{"compound": "TaI5 on Si-terminated TaSi2(10-12) with 6.5 I atoms per nm² preadsorbed", "system": "slab area 1.53 × 10⁻¹⁴ cm² per cell", "method": "rev-vdW-DF2", "remark": "the surface itself rearranges; an adsorbed state may be short-lived; it may split as it lands; the search may have missed a lower arrangement of the layer", "longest Ta-I bond length in the adsorbate [Å]": 2.72}